Computed values

Calculations on an isolated pair of neutral Ar and Sb atoms (lowest electronic state found, head-on collision, by centre-of-mass energy) with scalar-relativistic CCSD(T) (remark: not checked against measurements) yield a r_min at 1 eV of 2.674 angstrom, a r_min at 3 eV of 2.198 angstrom, a r_min at 10 eV of 1.768 angstrom, a r_min at 30 eV of 1.459 angstrom, a r_min at 100 eV of 1.132 angstrom and a r_min at 300 eV of 0.844 angstrom.
Calculations on the Cr–Re pair (neutral atoms, isolated) (lowest-energy state found, classical scattering from the repulsive branch, as a function of c.m. collision energy) with scalar-relativistic ωB97M-V (remark: not checked against measurements) yield a diffusion cross section at 100 eV of 3.83 Å², a diffusion cross section at 300 eV of 2.57 Å², a diffusion cross section at 1000 eV of 1.52 Å² and a diffusion cross section at 3000 eV of 0.835 Å².
Calculations on bond cleavage in isolated Ru(CO)(PH₃)⁻ giving Ru(PH₃)⁻ + CO with ωB97M-V//ωB97X-D3(BJ) (remark: not checked against measurements; unsure, as CCSD(T) disagrees; a ground state's spin is unsure; spin-contaminated) yield an E_diss at 0 K of 2.28 eV.
Calculations on a Ti atom (bonded to 5 N at 1.93 to 2.12 Å; 2.4 Å from the defect's centre; 0.3 Å into the electrode from the electrode's outer plane) at an O vacancy (2.1 Å into the amorphous HfO2 from the electrode's outer plane) in a stack of amorphous HfO₂ capacitor with TiN(001) electrodes and 5.2 excess O atoms per nm² with PBEsol ΔSCF on r²SCAN geometries (remark: atoms' shifts narrowly missed their lab check; one small model of the interface; the stack has a lower, rebuilt form) yield a Fermi-level-referenced Ti 2p3/2 binding energy (calibrated with one measured line) of 455.72 eV, a Ti 2p XPS chemical shift from the mean line of the electrode interior in the defect-free stack of 0.21 eV, a titanium 2p chemical shift excluding final-state screening, referred to the average photoemission line inside the electrode when the defect is not present of 0.18 eV and a final-state contribution to the Ti 2p core-level shift relative to the mean line inside the electrode without the defect of 0.03 eV.
With harmonic transition-state theory on RPBE//rev-vdW-DF2, we obtain for the reaction Ru(tmm)(CO)3* → Ru(CH2C(CH)CH2)(CO)3* + H* on Al-terminated RuAl(100) precovered with 1.9 tmm per nm² (1.61 nm² cell, tmm: trimethylenemethane) (remark: may be too fast, as any rise to the separated fragments isn't counted; the reactant is unbound in this method, so this means little) a log₁₀ of the forward rate constant kf (s⁻¹) at 200 °C of 1.0, a log₁₀ of the forward rate constant kf (s⁻¹) at 300 °C of 3.1 and a log₁₀ of the forward rate constant kf (s⁻¹) at 400 °C of 4.6.
With r²SCAN+rVV10, we obtain for wurtzite Al0.75Sc0.25N with Ti on 12.5% of the cation sites and compensating vacancies on 4.17% of the cation sites (stress-free, one quasi-random Al28Sc12Ti6N48 cell) (remark: the same calculation in HSE06 missed its lab check) a calculated Eg (counting any defect levels) of 2.45 eV.
With r²SCAN+rVV10, we obtain for a gain peak (mostly the O-H stretch of weakly hydrogen-bonded OH bonded to Si) in the infrared difference spectrum (after less before, reacting groups only, field normal to the surface, 20 cm-1 line width) of the step O-H* + GaMe3 → O-GaMe2* + CH4 on α-cristobalite SiO2(101) with 4.9 single silanols per nm² (1.6 nm² cell) (remark: not checked against measurements; the product may have lower forms) an IR band strength gained per cell, quoted for a single line with the same peak height of 11 km/mol.
Calculations on the formation of Nb(N(CH₃)₂)Br₄ and SiH₃Br from NbBr₅ and SiH₃N(CH₃)₂ by gas-phase ligand exchange with r²SCAN-D4//ωB97X-D3(BJ) (remark: not checked against measurements) yield a ΔrH(298 K) of -41.8 kJ mol⁻¹.
With r2SCAN, we obtain for a Ga atom (bonded to 5 O at 1.82 to 2.11 Å) in InGaZnO₄ (amorphous) (melt-quench model no. 5, without defects) (remark: such values missed their lab check; a learned potential made the glass) a gallium-71 quadrupolar coupling C_Q of -18.1 MHz and a quadrupolar asymmetry parameter ηQ of 0.63.
With r2SCAN, we obtain for Si on the N site adjacent to B on the Si site in β-Si₃N₄ (most stable geometry for each charge state) (remark: not checked against measurements) a (+2/+1) CTL above the VBM of 0.84 eV, a rate of change with pressure of ET − EV for the (+2/+1) level of 10 meV/GPa and a pressure derivative of the (+2/+1) level depth below the conduction-band minimum of 4 meV/GPa.
With r²SCAN+rVV10, we obtain for the Cu3 cluster on a (0001)-oriented α-Al₂O₃ substrate fluorinated to a surface density of 15.3 bridging F/nm² (unreacted with the surface) (remark: this method missed its lab check) an energy of the heaped or upright form less the flat-lying form of -0.20 eV.
Calculations on the reaction cyclo[CH(SiH)CHCHCHCH]* → (Cp)* + SiH* on Si-terminated PtSi(011) (axes b < a < c) with rev-vdW-DF2 (remark: this method missed its lab check) yield an Ea from the adsorbed reactant of 0.79 eV.